Computed values

Task: estimate the r2SCAN meta-GGA result for an In atom (bonded to 7 O; 3.68 Å from the defect) at an O vacancy with one H 4.0 Å away (charge -1; as H on metal; the missing O was bonded to 2 In and 2 Zn; the metals nearest to the vacant site are Ga at 1.6 Å, In at 1.6 Å, Zn at 2.1 Å, Ga at 3.2 Å and Zn at 3.4 Å) in amorphous In-Ga-Zn oxide (In:Ga:Zn = 3:1:1) (remark: such values missed their lab check, which had only other elements; a learned potential made the glass; it may ionize in a larger cell; metals trap two of the electrons, and in HSE06 such forms are almost never as stable as charge +1; the sign means little, as η is near 1).
Answer: ¹¹⁵In nuclear quadrupole coupling constant (C_Q) -184 MHz and asymmetry parameter of the nuclear quadrupole interaction 0.99

Q: What does LAK on r2SCAN geometries give for an In atom (with a share of the trapped electrons; neighbours O at 2.13, 2.15 and 2.24 Å; nearest metal Zn at 3.20 Å; 1.56 Å from the defect) at an O vacancy (charge 0; the missing O was bonded to 3 In; nearest metals In at 1.6 Å, In at 2.0 Å, In at 2.4 Å, Zn at 3.1 Å and In at 3.5 Å) in amorphous InZnO_x (In/Zn = 2/1) (remark: such values missed their lab check, which had only other elements; a learned potential made the glass)?
A: The ¹¹⁵In nuclear quadrupole coupling constant (C_Q) is 308 MHz and the asymmetry parameter of the nuclear quadrupole interaction is 0.43.

Task: estimate the r2SCAN meta-GGA result for an In atom (bonded to 6 O; 3.45 Å from the defect) at interstitial H (charge +1; as a hydroxyl; nearest metals In at 2.6 Å, In at 2.7 Å, In at 2.8 Å, In at 2.9 Å and In at 3.1 Å) in amorphous In-Zn oxide (In:Zn = 5:1) (remark: such values missed their lab check, which had only other elements; a learned potential made the glass).
Answer: ¹¹⁵In nuclear quadrupole coupling constant (C_Q) 102 MHz and asymmetry parameter of the nuclear quadrupole interaction 0.28

Q: What does LAK on r2SCAN geometries give for an In atom (neighbours O at 2.01, 2.12, 2.13, 2.23 and 2.27 Å; nearest metal Ga at 3.37 Å; 2.29 Å from the defect) at an O vacancy (charge +2; the missing O was bonded to 3 In and 1 Ga; nearest metals In at 2.1 Å, Ga at 2.2 Å, In at 2.3 Å, In at 2.6 Å and Ga at 3.4 Å) in amorphous InGaO_x (In/Ga = 1/1) (remark: such values missed their lab check, which had only other elements; a learned potential made the glass; the sign means little, as η is near 1)?
A: The ¹¹⁵In nuclear quadrupole coupling constant (C_Q) is -274 MHz and the asymmetry parameter of the nuclear quadrupole interaction is 0.95.

Q: What does HSE06 on r2SCAN geometries give for an In atom (bonded to 4 O; 3.79 Å from the defect) at interstitial H (charge -1; as H on metal; nearest metals Zn at 1.6 Å, In at 2.1 Å, In at 2.6 Å, In at 3.0 Å and In at 3.4 Å) in a-InGaZnO (In:Ga:Zn = 2:1:2) (remark: such values missed their lab check, which had only other elements; a learned potential made the glass; usually not the lowest form at this charge)?
A: The ¹¹⁵In nuclear quadrupole coupling constant (C_Q) is 227 MHz.

Task: estimate the LAK on r2SCAN geometries result for an In atom (bonded to 6 O at 2.07 to 2.33 Å) in amorphous InZnO_x (In/Zn = 1/1) (quenched structure 5, no defects) (remark: such values missed their lab check, which had only other elements; a learned potential made the glass).
Answer: ¹¹⁵In nuclear quadrupole coupling constant (C_Q) -212 MHz

Q: What does HSE06 on r2SCAN geometries give for an In atom (bonded to 6 O; 2.00 Å from the defect) at an O vacancy (charge +2; the missing O was bonded to 3 In and 1 Ga; nearest metals In at 2.0 Å, In at 2.0 Å, Ga at 2.2 Å, In at 2.6 Å and Ga at 3.7 Å) in amorphous InGaO_x (In/Ga = 3/1) (remark: such values missed their lab check, which had only other elements; a learned potential made the glass)?
A: The ¹¹⁵In nuclear quadrupole coupling constant (C_Q) is -193 MHz.

Task: estimate the r2SCAN meta-GGA result for an In atom (bonded to 6 O; 3.62 Å from the defect) (the higher in coupling of 2 such) at an O vacancy (charge 0; the missing O was bonded to 2 In and 1 Ga; nearest metals In at 1.7 Å, In at 1.9 Å, Ga at 2.6 Å, Ga at 3.1 Å and Ga at 3.4 Å) in a-InGaZnO (In:Ga:Zn = 3:2:1) (remark: such values missed their lab check, which had only other elements; a learned potential made the glass).
Answer: ¹¹⁵In nuclear quadrupole coupling constant (C_Q) -208 MHz and asymmetry parameter of the nuclear quadrupole interaction 0.29

Task: estimate the LAK on r2SCAN geometries result for an In atom (bonded to 5 O at 2.09 to 2.20 Å) in a-InGaZnO (In:Ga:Zn = 10:1:1) (quenched structure 6, no defects) (remark: such values missed their lab check, which had only other elements; a learned potential made the glass).
Answer: ¹¹⁵In nuclear quadrupole coupling constant (C_Q) 260 MHz

Task: estimate the LAK on r2SCAN geometries result for an In atom (bonded to 5 O; to 4 O without the defect; 2.59 Å from the defect) at interstitial H (charge -1; as a hydroxyl; nearest metals In at 2.3 Å, In at 2.6 Å, In at 2.7 Å, In at 2.9 Å and In at 3.0 Å) in amorphous-phase In2O3 (remark: such values missed their lab check, which had only other elements; a learned potential made the glass; metals trap two of the electrons, and in HSE06 such forms are almost never as stable as charge +1; includes a lasting rearrangement of the glass).
Answer: ¹¹⁵In nuclear quadrupole coupling constant (C_Q) -173 MHz

Q: What does LAK on r2SCAN geometries give for an In atom (bonded to 4 O; to 5 O without the defect; 2.33 Å from the defect) at an O vacancy (charge +2; the missing O was bonded to 2 In and 2 Zn; nearest metals In at 2.2 Å, Zn at 2.2 Å, In at 2.3 Å, Zn at 2.8 Å and Zn at 3.4 Å) in amorphous InZnO_x (In/Zn = 1/2) (remark: such values missed their lab check, which had only other elements; a learned potential made the glass)?
A: The ¹¹⁵In nuclear quadrupole coupling constant (C_Q) is -255 MHz.

Q: What does LAK on r2SCAN geometries give for an In atom (bonded to 6 O at 2.09 to 2.42 Å) in amorphous InGaO_x (In/Ga = 2/1) (quenched structure 8, no defects) (remark: such values missed their lab check, which had only other elements; a learned potential made the glass)?
A: The ¹¹⁵In nuclear quadrupole coupling constant (C_Q) is -231 MHz.

Task: estimate the r2SCAN with semicore states result for an In atom (bonded to 5 O at 2.07 to 2.40 Å) in amorphous InGaO_x (In/Ga = 1/2) (quenched structure 7, no defects) (remark: such values missed their lab check, which had only other elements; a learned potential made the glass).
Answer: ¹¹⁵In nuclear quadrupole coupling constant (C_Q) -341 MHz

Task: estimate the HSE06 on r2SCAN geometries result for an In atom (with a share of the trapped electrons; neighbours O at 2.12, 2.15 and 2.20 Å; nearest metal Zn at 2.60 Å; 1.27 Å from the defect) at an O vacancy (charge 0; the missing O was bonded to 1 In and 2 Zn; nearest metals In at 1.3 Å, Zn at 1.7 Å, Zn at 2.7 Å, Zn at 2.8 Å and Zn at 3.2 Å) in a-InGaZnO (In:Ga:Zn = 5:1:6) (remark: such values missed their lab check, which had only other elements; a learned potential made the glass; includes a lasting rearrangement of the glass).
Answer: ¹¹⁵In nuclear quadrupole coupling constant (C_Q) -326 MHz and asymmetry parameter of the nuclear quadrupole interaction 0.44